Simulation summary

Calculations on ordered Hf$_{0.75}$Zr$_{0.25}$ (space group P$\bar{6}$m2) with r²SCAN yield an in-plane ρ$_0$ × λ (⊥ c) of 14.94 10⁻¹⁶ Ω m² and a ρλ figure of merit for c-axis transport of 16.55 10⁻¹⁶ Ω m².
Calculations on ScZnGa$_5$ intermetallic (space group P4/mmm) with HISS yield an incompressibility of 71 GPa.
Calculations on Ti$_2$Nb$_2$CN$_3$ (space group P2/m) with AM05 yield a mean density of states in a window of roughly ±0.2 eV centred on E$_F$ of 0.467 states/eV per atom.
Calculations on GaB2As2Sb (space group I-4m2) with PET-OMAD-S (machine-learned potential) yield an incompressibility of 94 GPa.
Calculations on LaYS2 (space group P4/mmm) with SOGGA11 (remark: without LO-TO splitting) yield a highest phonon wavenumber at q = 0 (without LO–TO splitting) of 294 1/cm.
With r²SCAN, we obtain for Zr4AgGa (space group I422) an a of 6.911 Å, a c-axis lattice parameter of 5.221 Å, a ρ of 7.224 g/cm3, an avg. NN distance r$_{NN}$ of 2.825 Å and an average distance between Ag and its 2 nearest neighbours of 2.611 Å.
With r²SCAN, we obtain for NbIr$_2$Cu intermetallic (space group I4/mmm) an in-plane ρ$_0$ × λ (⊥ c) of 12.53 10⁻¹⁶ Ω m² and a ρλ figure of merit for c-axis transport of 6.484 10⁻¹⁶ Ω m².
With GGA-PBEsol, we obtain for Mn3Si (space group Pm-3n) a ρ of 7.548 g/cm3, an avg. NN distance r$_{NN}$ of 2.262 Å, an a of 4.395 Å and a Mn-site bond length averaged over the 14 nearest neighbours of 2.554 Å. When Mn3Si (Fm-3m) is measured, the density is 6.72 g/cm³.
With GLLB-SC, we obtain for PbCd2ZnSe4 (space group Pm) (+2.4% biaxial strain in the (001) plane, other dimensions held) a calculated bandgap of 1.0 eV.
Calculations on ordered Sn$_{0.5}$Si$_{0.5}$O$_2$ (space group I$\bar{4}$) with r²SCAN (remark: without LO-TO splitting) yield a highest phonon wavenumber at q = 0 (without LO–TO splitting) of 970 1/cm.
Calculations on Al4P2AsSb (space group Amm2) with vdW-DF-cx (remark: doubtful: it includes the strain energy of another functional's geometry) yield an E$_{form}$ of -0.4 eV atom⁻¹.
With PET-MAD-S 1.6 (machine-learned potential), we obtain for Sb$_3$AlP$_3$As (space group Amm2) (remark: doubtful: it relaxed to a cell whose proportions differ from the given one's by over 8%) a V/N of 22 A^3/atom.
Calculations on Lu$_2$YF$_3$Br$_6$ (space group C2/m) (+0.5% [001] uniaxial strain) with CAM-B3LYP+SOC yield a calculated direct gap E$_g$,dir of 8.075 eV.
With PET-OMat-S (machine-learned potential), we obtain for ordered AlAs$_{0.5}$Sb$_{0.5}$ (space group P4/nmm) an E$_{form}$ of 0.1 eV atom⁻¹.
Calculations on MgTiZn6 (space group P4/mmm) with GGA-PBEsol yield a mean density of states in a window of roughly ±0.2 eV centred on E$_F$ of 0.603 states/eV per atom, a Hill-averaged shear modulus G$_H$ of 35.30 GPa, a modulus of elasticity (Hill average) of 93.48 GPa, an elastic constant C$_{11}$ of 128.1 GPa, an elastic constant C$_{12}$ of 59.73 GPa and an elastic constant C$_{13}$ of 79.77 GPa.
With PBEsol+SOC, we obtain for Co$_3$Pt$_3$Ni$_2$ intermetallic (space group Fmmm) a mean density of states in a window of roughly ±0.4 eV centred on E$_F$ of 1.288 states/eV per atom, a maximum site-projected spin moment of 1.920 Bohr magnetons and a largest magnitude of the atomic orbital moment μ$_L$ of 0.098 Bohr magnetons.
With GGA-PBEsol, we obtain for Pd$_2$Tl$_3$ intermetallic (space group P$\bar{3}$m1) ((10$\bar{1}$0) biaxial strain, ε = -1.6%) a V/N of 21 A^3/atom.
Calculations on ordered CdSe$_{0.5}$Te$_{0.5}$ (space group R$\bar{3}$m) with HSEsol yield a mean density of states in a window of roughly ±0.2 eV centred on E$_F$ of 0.159 states/eV per atom.
Calculations on CrFe4Pd (space group F-43m) with HSE yield an E$_{form}$ of 0.1 eV atom⁻¹.
With B3LYP, we obtain for Ba$_6$Se$_3$TeS$_2$ (space group C2/m) a calculated bandgap of 3.1 eV.
Calculations on BiCd$_2$SbO$_6$ (space group R$\bar{3}$) (lattice parameters set to Zn$_2$BiSbO$_6$ values) with HSE06+BSE yield a RI at 589 nm (incl. excitons) of 2.347.
Calculations on ordered Hg$_{0.25}$Cd$_{0.5}$Zn$_{0.25}$Te (space group I$\bar{4}$) with PET-MAD-S 1.6 (machine-learned potential) yield an incompressibility of 41 GPa.
With PBEsol+DMFT, we obtain for NbWSiN (space group Pmm2) a maximum long-time d-shell magnetic moment in the paramagnetic phase of 0.093 Bohr magnetons, an instantaneous d-shell moment (maximum over sites) of 1.690 Bohr magnetons and a quasiparticle mass enhancement of 1.064.
Calculations on tin lead silicide (Sn$_3$Pb$_3$Si$_2$) (space group P3m1) with GGA-PBEsol yield a calculated bandgap of 0.0 eV.
Calculations on ordered Hf$_{0.5}$Zr$_{0.5}$Zn (space group P4mm) with GGA-PBEsol yield a frequency of the lowest Γ-point optical mode (negative values denote imaginary frequencies) of 96.40 1/cm, a ρ$_{ab}$ (phonon-limited, 300 K) of 24.99 micro-ohm cm, a c-axis electron-phonon resistivity at 300 K of 59.04 micro-ohm cm, an electron-phonon interaction constant lambda of 0.531 and a mean free path of electrons at 300 K of 4.971 nm.
With PET-OMAD-S (machine-learned potential), we obtain for SnPb5Si2 (space group I-4) a V/N of 34 A^3/atom.
Calculations on CdLiFrTeSe (space group C222$_1$) with HSE yield a calculated direct gap E$_g$,dir of 2.318 eV.
Calculations on 4H-SnS$_2$ (space group P6$_3$mc) (+1.5% shear, axes [1$\bar{1}$00] and [11$\bar{2}$0]) with rVV10 yield an E$_{strain}$ of 0.684 meV per atom and a τ of 0.617 GPa.
With PBEsol+DMFT, we obtain for MnSnAl (space group P42/mmc) (on the lattice of MnGaAl) a maximum long-time d-shell magnetic moment in the paramagnetic phase of 1.018 Bohr magnetons, an instantaneous d-shell moment (maximum over sites) of 2.069 Bohr magnetons and a quasiparticle mass enhancement of 2.468.
With TPSS, we obtain for InHf$_2$C MAX phase (under 4 GPa) a V/N of 17 A^3/atom.
With LAK, we obtain for CdKSbBr$_3$Cl$_3$ (space group P1) (remark: doubtful: it includes the strain energy of another functional's geometry) an excess enthalpy over a mechanical mixture of P312 KCdSbCl$_6$ and P312 KCdSbBr$_6$ of -1.995 meV per atom.
Calculations on gadolinium lanthanum nitride (GdLaN$_2$) (space group R$\bar{3}$m) with AM05+U yield a calculated bandgap of 0.0 eV.